Calculated properties

| Compound | Space group | System | Method | Remark | Result |
|---|---|---|---|---|---|
| a-SiO2 terminated by OH at an areal density of 4.1 nm⁻² | - | band of the symmetric Hf-O stretch of OH bonded to Hf (mixed with the motion of the slab's own bonds; one mode per cell) at the reacting site before the step O-H* + O-Hf(OH)3* → (O)2Hf(OH)2* + H2O (earlier: HfCl4 binds at O-H and loses Cl as HCl, then H2O replaces the grafted group's Cl with OH, releasing HCl (three times)), slab model with a cell area of 1.5 nm² | DFT-PBEsol | such values missed their lab check in r2SCAN+rVV10; one small patch, and a learned potential made the glass; less sure, as it couples to atoms that were held | harmonic wavenumber 690 cm-1 |
| indium phosphide (InP) | - | interstitial O, charge 0, C1 but nearly Cs symmetry, local vibrational mode: the highest of 5 found about its light atoms, mainly a stretch of P-O | RPBE at r2SCAN's lattice | the defect has a further local mode, which wasn't calculated | harmonic wavenumber (64-site cell, one k-point) 915 cm-1 |
| β-Si3N4(0001) with 6.0 NH2/nm² and 6.0 NH/nm² | - | band of the scissor of NH2 bonded to Hf and N (mixed with the scissor of NH2 bonded to Hf and Si; one mode per cell) at the reacting site after the step N-HfCl3* + N2H4 → N-HfCl2(NHNH2)* + HCl (earlier: HfCl4 binds at N-H and loses Cl as HCl), slab model with a cell area of 1.5 nm² | r2SCAN+rVV10 | such values missed their lab check in r2SCAN+rVV10; the product may have lower forms | harmonic wavenumber 1622 cm-1; harmonic wavenumber with D in place of H 1195 cm-1 |
| zinc-blende GaAs | F-43m | Ga on As's site next to interstitial H, charge -1, Cs symmetry, local vibrational mode: the 2nd highest of 3 | HSE06 at r2SCAN's lattice | the cell may be too small | harmonic wavenumber (64-site cell, one k-point) 980 cm-1 |
| Si(100)-(2×1), with one H on each dimer atom | - | band of the bend of CH bonded to two C (the 7th highest in wavenumber of 7 such; one mode per cell) at the reacting site after the step Si-H* + CoCp2 → Si-C5H5* + CoH(C5H5), 1.2 nm² cell | r2SCAN+rVV10 | the product may have lower forms | harmonic wavenumber 718 cm-1; harmonic wavenumber with D in place of H 554 cm-1 |
| amorphous InGaZnO4 with 6.9 OH per nm² | - | band of the antisymmetric Al-C stretch of CH3 bonded to Al (mixed with the skeletal bend at Al bonded to two C and two O; one mode per cell) at the reacting site after the step O-H* + AlMe3 → O-AlMe2* + CH4, 1.2 nm² cell | rev-vdW-DF2 | such values missed their lab check in r2SCAN+rVV10; one small patch, and a learned potential made the glass; the product may have lower forms | harmonic wavenumber 662 cm-1 |
| clean Ru(0001) surface | - | band of the scissor of CH2 bonded to C and two Ru (2 modes per cell) at the reacting site after the step Et* → CH2=CH2* + H* (earlier: Et is adsorbed alone), slab model with a cell area of 1.0 nm² | DFT-PBEsol | such values missed their lab check in r2SCAN+rVV10; the product may have lower forms | harmonic wavenumber (intensity-weighted mean) 1396 cm-1 |
| fluorinated hexagonal La2O3(0001), with 15.0 F per nm² | - | band of the antisymmetric La-O stretch of O bonded to three La (one mode per cell), 1.2 nm² cell | r2SCAN+rVV10 | such values missed their lab check in r2SCAN+rVV10; one of several forms of this termination | harmonic wavenumber 483 cm-1 |
| clean Mo(110) surface | - | band of the symmetric Mo-C stretch of CH3 bonded to three Mo (one mode per cell) at the reacting site after the step NMe2* → NMe* + CH3* (earlier: NMe2 is adsorbed alone), slab model with a cell area of 1.1 nm² | r2SCAN+rVV10 | such values missed their lab check in r2SCAN+rVV10; the product may have lower forms | harmonic wavenumber 398 cm-1 |
| o-hafnia | Pca21 | Mg–H defect pair (Mg_Hf–H_i), charge -1, C1 symmetry, local vibrational mode: the 2nd highest of 2, a bend or wag of H across its bond to O | RPBE at r2SCAN's lattice | - | harmonic wavenumber 865 cm-1 |
| gallium nitride (GaN) | - | Be–Si defect pair (Be_Ga–Si_Ga), charge 0, Cs symmetry, local vibrational mode: the 2nd highest of 9, mainly a stretch of N-Si | PBEsol at r2SCAN's lattice | may lie within the host's longitudinal optical band | harmonic wavenumber 750 cm-1 |
| monoclinic zirconium dioxide | - | N–Y defect pair (N_O–Y_Zr), charge +3, at a 3-fold site of O, C1 symmetry, local vibrational mode: the highest of 2 | PBEsol at r2SCAN's lattice | its lab check passed, but had no case like this | harmonic wavenumber 1103 cm-1 |
| hydroxylated α-Al2O3(0001) slab bearing 15.3 bridging OH per square nanometer of surface | - | band of the bend of OH bonded to two Al (mixed with the bend of OH bonded to two Al and Zn; the 4th highest in wavenumber of 4 such; one mode per cell) at the reacting site after the step O-SiMe3* + ZnEt2 → O-ZnEt* + SiMe3Et (earlier: SiMe3(NMe2) binds at O-H and loses NMe2 as HNMe2), slab model with a cell area of 1.4 nm² | DFT-PBEsol | such values missed their lab check in r2SCAN+rVV10; another conformer than in r2SCAN+rVV10; the product may have lower forms; less sure, as it couples to atoms that were held | harmonic wavenumber 666 cm-1 |
| clean Rh(111) surface | - | band of the in-plane vibration of H bonded to three Rh (the higher in wavenumber of 2 such; one mode per cell) at the reacting site before the step Et* + H* → C2H6 (earlier: C2H6 dissociates at a bond to H), slab model with a cell area of 1.0 nm² | rev-vdW-DF2 | such values missed their lab check in r2SCAN+rVV10 | harmonic wavenumber 814 cm-1 |
| Ge(001)-2×1 surface without adsorbates | - | band of the bend of GeH bonded to three Ge (2 modes per cell) at the reacting site after the step SiH3CH3(g) → SiH2CH3* + H* (at the two atoms of one dimer (bare Ge and bare Ge)), slab model with a cell area of 2.6 nm² | r2SCAN+rVV10 | the product may have lower forms | harmonic wavenumber (intensity-weighted mean) 557 cm-1; harmonic wavenumber with D in place of H 398 cm-1 |
| clean Al(111) surface | - | band of the umbrella of CH3 bonded to N (2 modes per cell) at the reacting site after the step SiMe3* → SiMe2* + Me* (earlier: SiMe3(NMe2) dissociates at its bond to NMe2), slab model with a cell area of 1.1 nm² | DFT-PBEsol | such values missed their lab check in r2SCAN+rVV10; the product may have lower forms | harmonic wavenumber (intensity-weighted mean) 1359 cm-1 |